DFT results

Si2H2Cl4 (P21/c, #14) | rVV10 (remark: doubtful) | mh* (harmonic average over directions) 2.568 m0
C4H7I2NTe2 (Cc, #9) | WC (remark: doubtful) | average electron effective mass 2.00 m0
PdIn6 (P4/mmm, #123) | SevenNet-l3i5 (machine-learned potential) | E_f -0.17 eV/atom
Nb6AgPd3 (Amm2, #38) | HSEsol+SOC | electronic density of states near the Fermi level (within about 0.2 eV) 0.556 states/eV per atom
Pb3SnHg2Te6 (P3m1, #156) | DFT-PBEsol | calculated energy band gap 0.00 eV
ZnV2S6 (C2/m, #12) | PBEsol+DMFT | calculated energy band gap 0.00 eV
Ta2SnTe3S3 (Cm, #8) | r2SCAN+D3(BJ) | average distance from the Sn site to its 10 nearest neighbors 3.126 Å
α-Zn3P2 (P42/nmc), at 20 GPa | DFT-HSE06 | calculated direct gap Eg,dir 1.019 eV; vs experimental value: Zn3P2 (P42/nmc) at ambient pressure: band gap = 1.5 eV (300 K, direct)